First-principles data

gas-phase reaction MnEt(CO)5 → MnEt(CO)4 + CO / a collision-limit estimate on CCSD(T)//PBE0-D3(BJ) (remark: not checked against measurements) / log10 of an upper bound on the high-pressure rate constant in s⁻¹ at 200 °C 7.8 / log10 of an upper bound on the high-pressure rate constant in s⁻¹ at 300 °C 9.5 / log10 of an upper bound on the high-pressure rate constant in s⁻¹ at 400 °C 10.7
gas-phase reaction Nb(OtBu)5 → Nb(OtBu)4 + OtBu / a collision-limit estimate on r²SCAN-D4//PBE0-D3(BJ) (remark: not checked against measurements) / log10 of an upper bound on the high-pressure rate constant in s⁻¹ at 200 °C -17.8 / log10 of an upper bound on the high-pressure rate constant in s⁻¹ at 300 °C -11.1 / log10 of an upper bound on the high-pressure rate constant in s⁻¹ at 400 °C -6.5
the gas-phase reaction B(SiH3)3 → B(SiH3)2 + SiH3 / a collision-limit estimate on r²SCAN-D4//PBE0-D3(BJ) (remark: not checked against measurements) / log10 of an upper bound on the high-pressure rate constant in s⁻¹ at 200 °C -17.1 / log10 of an upper bound on the high-pressure rate constant in s⁻¹ at 300 °C -11.0 / log10 of an upper bound on the high-pressure rate constant in s⁻¹ at 400 °C -6.7
gas-phase reaction BiMe2(hmds) → BiMe2 + hmds, hmds: bis(trimethylsilyl)amido / a collision-limit estimate on CCSD(T)//PBE0-D3(BJ) (remark: not checked against measurements) / log10 of an upper bound on the high-pressure rate constant in s⁻¹ at 200 °C -8.0 / log10 of an upper bound on the high-pressure rate constant in s⁻¹ at 300 °C -3.0 / log10 of an upper bound on the high-pressure rate constant in s⁻¹ at 400 °C 0.5
gas-phase reaction MoO2(OH)2 → MoO2(OH) + OH / a collision-limit estimate on ωB97M(2)//PBE0-D3(BJ) (remark: not checked against measurements) / log10 of an upper bound on the high-pressure rate constant in s⁻¹ at 200 °C -31.1 / log10 of an upper bound on the high-pressure rate constant in s⁻¹ at 300 °C -22.5 / log10 of an upper bound on the high-pressure rate constant in s⁻¹ at 400 °C -16.4
gas-phase reaction MoCpMe(CO)3 → MoMe(CO)3 + Cp / a collision-limit estimate on ωB97M-V//PBE0-D3(BJ) (remark: not checked against measurements) / log10 of an upper bound on the high-pressure rate constant in s⁻¹ at 200 °C -24.8 / log10 of an upper bound on the high-pressure rate constant in s⁻¹ at 300 °C -16.7 / log10 of an upper bound on the high-pressure rate constant in s⁻¹ at 400 °C -11.1
gas-phase reaction InCl2(OPh) → InCl2 + OPh / a collision-limit estimate on r²SCAN-D4//PBE0-D3(BJ) (remark: not checked against measurements) / log10 of an upper bound on the high-pressure rate constant in s⁻¹ at 200 °C -3.0 / log10 of an upper bound on the high-pressure rate constant in s⁻¹ at 300 °C 0.9 / log10 of an upper bound on the high-pressure rate constant in s⁻¹ at 400 °C 3.6
gas-phase reaction GeMe3(OH) → GeMe2(OH) + Me / a collision-limit estimate on r²SCAN-D4//PBE0-D3(BJ) (remark: not checked against measurements) / log10 of an upper bound on the high-pressure rate constant in s⁻¹ at 200 °C -15.3 / log10 of an upper bound on the high-pressure rate constant in s⁻¹ at 300 °C -9.4 / log10 of an upper bound on the high-pressure rate constant in s⁻¹ at 400 °C -5.3
gas-phase reaction Ir(tfac)3 → Ir(tfac)2 + tfac, tfac: trifluoroacetylacetonato / a collision-limit estimate on r²SCAN-D4//PBE0-D3(BJ) (remark: not checked against measurements) / log10 of an upper bound on the high-pressure rate constant in s⁻¹ at 200 °C -14.4 / log10 of an upper bound on the high-pressure rate constant in s⁻¹ at 300 °C -8.1 / log10 of an upper bound on the high-pressure rate constant in s⁻¹ at 400 °C -3.7
gas-phase reaction Hf(NHMe)4 → Hf(NHMe)3 + NHMe / a collision-limit estimate on ωB97M-V//PBE0-D3(BJ) (remark: not checked against measurements) / log10 of an upper bound on the high-pressure rate constant in s⁻¹ at 200 °C -26.2 / log10 of an upper bound on the high-pressure rate constant in s⁻¹ at 300 °C -18.3 / log10 of an upper bound on the high-pressure rate constant in s⁻¹ at 400 °C -12.8
gas-phase reaction [In(OiPr)3]2 → 2 In(OiPr)3 / a collision-limit estimate on PBE0-D3(BJ) (remark: not checked against measurements) / log10 of an upper bound on the high-pressure rate constant in s⁻¹ at 200 °C -4.7 / log10 of an upper bound on the high-pressure rate constant in s⁻¹ at 300 °C -0.5 / log10 of an upper bound on the high-pressure rate constant in s⁻¹ at 400 °C 2.4
the gas-phase reaction TaCl4(SH) → TaCl4 + SH / a collision-limit estimate on ωB97M(2)//PBE0-D3(BJ) (remark: not checked against measurements) / log10 of an upper bound on the high-pressure rate constant in s⁻¹ at 200 °C -13.0 / log10 of an upper bound on the high-pressure rate constant in s⁻¹ at 300 °C -7.7 / log10 of an upper bound on the high-pressure rate constant in s⁻¹ at 400 °C -3.9
gas-phase reaction ReMe(CO)5 → Re(CO)5 + Me / a collision-limit estimate on CCSD(T)//PBE0-D3(BJ) (remark: not checked against measurements) / log10 of an upper bound on the high-pressure rate constant in s⁻¹ at 200 °C -8.3 / log10 of an upper bound on the high-pressure rate constant in s⁻¹ at 300 °C -3.6 / log10 of an upper bound on the high-pressure rate constant in s⁻¹ at 400 °C -0.3
the gas-phase reaction [ZnMe(OMe)]2 → 2 ZnMe(OMe) / a collision-limit estimate on r²SCAN-D4//PBE0-D3(BJ) (remark: not checked against measurements) / log10 of an upper bound on the high-pressure rate constant in s⁻¹ at 200 °C 1.2 / log10 of an upper bound on the high-pressure rate constant in s⁻¹ at 300 °C 4.1 / log10 of an upper bound on the high-pressure rate constant in s⁻¹ at 400 °C 6.2
gas-phase reaction Ni(acac)2 → Ni(acac) + acac, acac: acetylacetonato / a collision-limit estimate on ωB97M-V//PBE0-D3(BJ) (remark: not checked against measurements; spin-contaminated; a ground state's spin is unsure) / log10 of an upper bound on the high-pressure rate constant in s⁻¹ at 200 °C -18.2 / log10 of an upper bound on the high-pressure rate constant in s⁻¹ at 300 °C -11.2 / log10 of an upper bound on the high-pressure rate constant in s⁻¹ at 400 °C -6.3
the gas-phase reaction LiCl → Li + Cl / a collision-limit estimate on ωB97M(2)//PBE0-D3(BJ) (remark: not checked against measurements) / log10 of an upper bound on the high-pressure rate constant in s⁻¹ at 200 °C -35.6 / log10 of an upper bound on the high-pressure rate constant in s⁻¹ at 300 °C -26.7 / log10 of an upper bound on the high-pressure rate constant in s⁻¹ at 400 °C -20.5
gas-phase reaction SeF → Se + F / a collision-limit estimate on r²SCAN-D4//PBE0-D3(BJ) (remark: not checked against measurements) / log10 of an upper bound on the high-pressure rate constant in s⁻¹ at 200 °C -22.0 / log10 of an upper bound on the high-pressure rate constant in s⁻¹ at 300 °C -15.5 / log10 of an upper bound on the high-pressure rate constant in s⁻¹ at 400 °C -10.9
the gas-phase reaction W(CO)5(PEt3) → W(CO)5 + PEt3 / a collision-limit estimate on r²SCAN-D4//PBE0-D3(BJ) (remark: not checked against measurements) / log10 of an upper bound on the high-pressure rate constant in s⁻¹ at 200 °C -5.4 / log10 of an upper bound on the high-pressure rate constant in s⁻¹ at 300 °C -1.0 / log10 of an upper bound on the high-pressure rate constant in s⁻¹ at 400 °C 2.1
gas-phase reaction BiMe2(NMe2) → BiMe2 + NMe2 / a collision-limit estimate on ωB97M-V//PBE0-D3(BJ) (remark: not checked against measurements) / log10 of an upper bound on the high-pressure rate constant in s⁻¹ at 200 °C -0.3 / log10 of an upper bound on the high-pressure rate constant in s⁻¹ at 300 °C 3.0 / log10 of an upper bound on the high-pressure rate constant in s⁻¹ at 400 °C 5.4
gas-phase reaction Sn(vinyl)Cl3 → SnCl3 + vinyl / a collision-limit estimate on ωB97M-V//PBE0-D3(BJ) (remark: not checked against measurements) / log10 of an upper bound on the high-pressure rate constant in s⁻¹ at 200 °C -15.1 / log10 of an upper bound on the high-pressure rate constant in s⁻¹ at 300 °C -9.1 / log10 of an upper bound on the high-pressure rate constant in s⁻¹ at 400 °C -4.9
the gas-phase reaction SiMe3(OAc) → SiMe3 + OAc / a collision-limit estimate on ωB97M(2)//PBE0-D3(BJ) (remark: not checked against measurements) / log10 of an upper bound on the high-pressure rate constant in s⁻¹ at 200 °C -37.4 / log10 of an upper bound on the high-pressure rate constant in s⁻¹ at 300 °C -27.5 / log10 of an upper bound on the high-pressure rate constant in s⁻¹ at 400 °C -20.5
gas-phase reaction PH2I → PH2 + I / a collision-limit estimate on ωB97M-V//PBE0-D3(BJ) (remark: not checked against measurements) / log10 of an upper bound on the high-pressure rate constant in s⁻¹ at 200 °C -6.5 / log10 of an upper bound on the high-pressure rate constant in s⁻¹ at 300 °C -2.6 / log10 of an upper bound on the high-pressure rate constant in s⁻¹ at 400 °C 0.1
the gas-phase reaction Hf(tBu)4 → Hf(tBu)3 + tBu / a collision-limit estimate on ωB97M(2)//PBE0-D3(BJ) (remark: not checked against measurements; the functionals disagree widely) / log10 of an upper bound on the high-pressure rate constant in s⁻¹ at 200 °C -11.2 / log10 of an upper bound on the high-pressure rate constant in s⁻¹ at 300 °C -5.5 / log10 of an upper bound on the high-pressure rate constant in s⁻¹ at 400 °C -1.5
gas-phase reaction Mg(SiMe3)2 → Mg(SiMe3) + SiMe3 / a collision-limit estimate on PBE0-D3(BJ) (remark: not checked against measurements) / log10 of an upper bound on the high-pressure rate constant in s⁻¹ at 200 °C -4.3 / log10 of an upper bound on the high-pressure rate constant in s⁻¹ at 300 °C -0.2 / log10 of an upper bound on the high-pressure rate constant in s⁻¹ at 400 °C 2.6